| compound | case | functional | remark | transition level above valence band of Si (+1/0) [eV] |
|---|---|---|---|---|
| Si-centred dangling bond with O₂Si back-bonds near the interface of SiO₂ grown on Si(110) | 1.4 Å into the amorphous SiO2 from interface 1 | TASK | one site in one model; the same calculation in HSE06 missed its lab check | 0.24 |